First-principles data

compound, space group, system, method, result
tetragonal YRhCoP₂, I-4m2, at the lattice parameters of CaRhCoP₂, DFT-HSE06, D(E) averaged from about 0.2 eV below to about 0.2 eV above EF 0.206 states/eV per atom; spin polarisation of the electronic states near the Fermi level 16.73 %; largest local magnetic moment (spin contribution) 1.677 μB
cubic HfTiAl₄, F-43m, -, DFT-HSE06, calculated VBM–CBM gap 0.00 eV
stannite Ag₂CdGeSe₄, -, -, DFT-r2SCAN, maximum zone-centre vibrational frequency of the computational cell 266.8 1/cm
orthorhombic Mg₂Zn₂S₃Te, Amm2, -1.2% [010] uniaxial strain, DFT-HSE06, calculated VBM–CBM gap 2.01 eV
ScCuSi, P63/mmc, +0.8% biaxial strain in the (0001) plane, DFT-PBEsol, D(E) averaged from about 0.2 eV below to about 0.2 eV above EF 0.480 states/eV per atom; strain energy per atom 1.553 meV per atom; average in-plane stress (σxx + σyy)/2 (tensile > 0) 2.081 GPa
rhombohedral Sr₂OS, R-3m, -, MS1, volume 22.4 Å³/atom
rhombohedral In₃Al₂P₃Sb₂, R3m, -, HSE12+SOC, volume 26.8 Å³/atom
rhombohedral KRhS₂, R-3m, -, TASK, directionally averaged hole effective mass (harmonic mean) 1.231 m_e